With transition-state theory on rev-vdW-DF2//r2SCAN+rVV10, we obtain for the etch step (*GeH)(*Si)2Si(OH) + H2O(g) → (*Si)2Si(OH)2 + *GeH2 (H2O breaking the Si-Ge dimer bond) on Si0.5Ge0.5(100)(2×1) with two H per dimer (one on each atom) (initial d(Si–O) = 1.66 Å, d(Si–Si) = 2.35 and 2.36 Å, d(Si–Ge) = 2.47 Å at the reacting Si, 2.47 Å bond cleaved, 1.22 nm² supercell) (remark: r2SCAN+rVV10 missed its lab check on barriers; one random arrangement of the alloy) a log10 of the reaction rate per free site in s⁻¹ from the gas phase at 1 Torr and 25 °C of -9.8, a log10 of the reaction rate per free site in s⁻¹ from the gas phase at 1 Torr and 250 °C of -4.7, a log10 of the reaction rate per free site in s⁻¹ from the gas phase at 1 Torr and 600 °C of -1.9, a log base 10 of the per-second reaction rate constant of the adsorbed species at 25 °C of -6.1, a log base 10 of the per-second reaction rate constant of the adsorbed species at 250 °C of 1.4 and a log base 10 of the per-second reaction rate constant of the adsorbed species at 600 °C of 5.4.
With ωB97M-V/C-PCM//B3LYP-D4, we obtain for neutral Si–O bond hydrolysis in Si(OH)3–OSiF3 (SiO2 cluster model) in water (associative reaction in pure water with 3 more waters included explicitly) (remark: this method missed its lab check; the change with temperature is unreliable) a base-10 logarithm of the per-bond Eyring rate (s⁻¹) in neat water at 80 °C of -0.8 and a base-10 logarithm of the per-bond Eyring rate (s⁻¹) in neat water at 160 °C of -0.1.
Calculations on gaseous Bi(SiH3)3⁻ (doublet, anion of: tris(silyl)bismuth) with ωB97X-D3(BJ) yield a ZPVE of 1.931 eV.
Calculations on the gas-phase dissociative electron attachment e⁻ + Sn(iPr)(NMe2)2 → Sn(NMe2)2⁻ + iPr with B2GP-PLYP-D3(BJ)//ωB97X-D3(BJ) (remark: not checked against measurements) yield a 0 K thermochemical threshold energy of 0.19 eV.
Calculations on a regular Ga-O bond near the interface of amorphous Al2O3 on amorphous In3GaZn2O8 (0.4 Å into the amorphous Al2O3 from interface 1, total charge 0, reaction: Ga-O + HF → Ga-F + H-O) with RPBE (remark: one path at one site in one model; no saddle lies above both ends; not checked against measurements) yield a transition-state energy, ETS, with the bare neutral site and HF in the gas phase as the energy zero of 1.14 eV.
Calculations on polar orthorhombic Hf0.5Zr0.5O2 with Sn substituting for 12.5% of the cations (stress-free, Hf14Zr14Sn4O64 SQS supercell, one configuration) with GGA-PBEsol (remark: not checked against measurements) yield a unit-cell dimension a of 5.257 Å, a cell length b of 5.031 Å and a unit-cell dimension along the c axis of 5.064 Å.
With rev-vdW-DF2//r2SCAN+rVV10, we obtain for EtSH adsorbed on hydroxylated wurtzite ZnO(10-10), with 3.0 terminal OH, 3.0 bridging OH and 3.0 H2O per nm² (coverage 0.75 per nm², reacted: split into C2H5S (on Zn) and OH2 (with OH from the surface, unbound), 1 S-H bond opened) (remark: not checked against measurements; other products may be lower) a reactive adsorption energy from the gas (negative if exothermic) of -0.80 eV.
Calculations on an O atom (bonded to 1 In and 2 Ga; 3.13 Å from the defect) at an O vacancy (charge +2; the missing O was bonded to 1 Ga and 2 Zn; nearest metals Zn at 2.3 Å, Ga at 2.3 Å, Ga at 3.0 Å, Zn at 3.2 Å and Ga at 3.8 Å) in low-density a-InGaZnO4 (ρ = 5.53 g/cm³) with LAK on r2SCAN geometries (remark: such values missed their lab check; a learned potential made the glass; includes a lasting rearrangement of the glass) yield an electric quadrupole coupling constant C_Q of the O-17 nucleus of 4.67 MHz.
Calculations on an Al vacancy paired with H in an interstitial position in theta-Al2O3 (C2/m) (lowest-energy configuration for each charge state) with HSE06 hybrid DFT (remark: the supercell may bias an open shell's anisotropy; not checked against measurements) yield a change in defect formation energy at -1.5% volumetric strain under hydrostatic deformation, charge state 0 of -16 meV, a change in defect formation energy at +1.5% volumetric strain under hydrostatic deformation, charge state 0 of 3 meV, a formation enthalpy change of the defect in charge state 0 with -2% equibiaxial strain in the (001) plane of -206 meV, a formation enthalpy change of the defect in charge state 0 with +2% equibiaxial strain in the (001) plane of 168 meV, a ΔEf (q = 0) at -1% strain under uniaxial stress along [100] of 26 meV and a ΔEf (q = 0) at +1% strain under uniaxial stress along [100] of -22 meV.
Calculations on the Ge–vacancy pair in Si (total magnetic moment 1 μB for q = -1 and 0 μB for q = -2, metastable configuration at q = -1) with HISS + one-dimensional multiphonon theory with HSE06 coupling (remark: one vibration describes it poorly; such values missed their lab check badly, and real capture can be far faster) yield a direct multiphonon electron capture cross-section at room temperature, charge state -1 of 1.7e-18 cm².
Calculations on Cu_6 cluster on the clean m-HfO2(-111) surface (without surface reaction) with r2SCAN+rVV10 (remark: this method missed its lab check) yield an energy of the heaped or upright form less the flat-lying form of 0.48 eV.
Calculations on a Sn-on-Mg substitution in MgO (neutral, defect concentration 1 × 10²⁰ cm⁻³) with HSE06 (partly with r2SCAN force constants) + T-matrix and Boltzmann transport (remark: the same calculation in r2SCAN missed its lab check) yield an average phonon-defect scattering rate at 2 THz due to the mass difference only of 2.3 ns⁻¹, an average phonon-defect scattering rate at 3 THz due to the mass difference only of 29 ns⁻¹, an average phonon-defect scattering rate at 4 THz due to the mass difference only of 370 ns⁻¹, an average phonon-defect scattering rate at 6 THz due to the mass difference only of 70 ns⁻¹, an average phonon-defect scattering rate at 8 THz due to the mass difference only of 29 ns⁻¹ and an average phonon-defect scattering rate at 12 THz due to the mass difference only of 21 ns⁻¹.
Calculations on Rh_n (n = 5) on bare rutile-phase TiO2(110) (most stable configuration found, no reaction with the surface) with r2SCAN+rVV10 (remark: this method missed its lab check; the program warned about an electronic state; depends on the slab's thickness) yield an energy gain per atom on clustering of isolated adatoms (positive if clustering is favorable) of 1.18 eV, an adatom detachment energy (one atom, final state an isolated adatom) of 1.80 eV, a formation energy per atom relative to the bulk metal of 1.96 eV, a binding energy per atom relative to free atoms (positive = bound) of 3.83 eV and an E_frag (3 + 2 atoms, fragments adsorbed) of 2.19 eV.
Calculations on H2O adsorbed on the hydroxylated bixbyite In2O3 (111) surface (3.4 bridging OH nm⁻²) (0.56 intact molecules per nm²) with rev-vdW-DF2//r2SCAN+rVV10 (remark: not checked against measurements) yield an energy of adsorption, negative when adsorption is favorable of -0.98 eV.
Calculations on an O atom (bonded to 4 In at 2.09 to 2.25 Å) in a-In-Zn-O (cation ratio In:Zn = 1:1) (undefected host, quenched structure no. 4) with LAK on r2SCAN geometries (remark: such values missed their lab check; a learned potential made the glass; the sign means little, as η is near 1) yield an electric quadrupole coupling constant C_Q of the O-17 nucleus of 1.91 MHz.
With PBE0-D3(BJ)//ωB97X-D3(BJ), we obtain for dissociative electron capture by gaseous MoO2F2 to give MoOF2⁻ and atomic oxygen (remark: not checked against measurements) a 0 K thermochemical threshold energy of 4.60 eV.